Calculated properties

When the (V_O + H) complex near the SiO2/Si0.75Ge0.25(001) interface with Si0.75Ge0.25 coherently strained to Si (0.4 Å deep in a-SiO2, measured from interface 1) is calculated with hybrid DFT (HSE06) (remark: one site in one model; one charge is only metastable; its rebonding leaves an atom further out short of a bond; its depth differs with its charge; this method missed its lab check), the Fermi level position above the Si0.75Ge0.25 VBM where the stable charge state changes between 0 and -1 is 0.94 eV.